PW91 predicts that SnGe3O8 (space group R-3) has a CBM effective mass of 0.15 mₑ. GLLB-SC gives KYSn2O6 (space group Amm2) (at 5 GPa) a CBM effective mass of 0.29 mₑ.